formula & symmetry & system & functional & remark & formation energy with Fermi level in mid gap [eV] \\
\hline
wurtzite-stannite Cu$_{2}$HgGeS$_{4}$ & Pmn2$_{1}$, #31 & $\mathrm{V_{S}}$ defect, site 2a at 0 0.34 0.09, in the growth that favours it most & r²SCAN with HSE06 band edges & - & 1.02 \\
Ag1 Ca1 P1 & P$\bar{6}$2m, #189 & $\mathrm{O_{P}}$ defect, site 2d at 1/3 2/3 0.5, in the growth that favours it most & r²SCAN with HSE06 band edges & - & 3.11 \\
Ag2 P3 & C2/m, #12 & $\mathrm{C_{P}}$ defect, site 4i at 0.32 0 0.03, in the growth that favours it most & r²SCAN with HSE06 band edges & - & 2.24 \\
wurtz-stannite Li$_{2}$CdSiS$_{4}$ & - & $\mathrm{F_{S}}$ defect, site 4b at 0.22 0.83 0.88, in the growth that favours it most & r²SCAN with HSE06 band edges & - & 0.93 \\
B2 O6 Ti1 Zn1 & P2$_{1}$/c, #14 & $\mathrm{V_{Zn}}$ defect, in the growth that favours it most & r²SCAN with HSE06 band edges & - & 1.73 \\
tetragonal BaO$_{2}$ & - & $\mathrm{H_{i}}$ defect, in equilibrium with the phases into which the crystal would decompose & r²SCAN with HSE06 band edges & - & 0.78 \\
As2 Mg2 Sr1 & P$\bar{3}$m1, #164 & $\mathrm{O_{As}}$ defect, in the growth that favours it most & r²SCAN+rVV10 with HSE06 band edges & - & 1.87 \\
LiCl·H$_{2}$O & Cmcm, #63 & $\mathrm{N_{O}}$ defect, in the growth that favours it most & r²SCAN with HSE06 band edges & further charges may be stable & 3.39 \\
CaSc2O4 & Fd-3m & Co on Sc's site, in the growth that favours it most & r²SCAN with HSE06 band edges & further charges may be stable & 1.28 \\
Bi1 In1 S3 & Pnma, #62 & $\mathrm{S_{In}}$ defect, in the growth that favours it most & r²SCAN+rVV10 with HSE06 band edges & - & 1.39 \\
zinc-blende CdS & F-43m & interstitial Ti, in the growth that favours it most & r²SCAN with HSE06 band edges & further charges may be stable & 1.45 \\
Ga2 O4 Zn1 & Imma, #74 & $\mathrm{Li_{Zn}}$ defect, in the growth that favours it most & r²SCAN with HSE06 band edges & further charges may be stable & 1.07 \\
Cd1 Mg2 O3 & P$\bar{3}$m1, #164 & $\mathrm{Cd_{i}}$ defect, in the growth that favours it most & r²SCAN with HSE06 band edges & - & 6.20 \\
B3 Ca5 F1 O9 & Cm, #8 & $\mathrm{Er_{Ca}}$ defect, site 4b at 0.11 0.38 0.29, in the growth that favours it most & r²SCAN with HSE06 band edges & - & -0.51 \\
F1 K3 O4 Se1 & I4/mcm, #140 & $\mathrm{V_{O}}$ defect, in the growth that favours it most & r²SCAN with HSE06 band edges & further charges may be stable & 0.25 \\
4H-SiC & P6$_{3}$mc, #186 & $\mathrm{Fe_{i}}$ defect, in the growth that favours it most & r²SCAN with HSE06 band edges & - & 5.56 \\